Calculated properties

- zinc-blende GaSb (space group F-43m, no. 216), gadolinium-on-gallium substitution (Gd_Ga): DD-RSH-CAM nearest-neighbor Gd-Sb distance (charge state 0) 2.93 Å, Gd dopant offset from the lattice site at q = 0 2.22 Å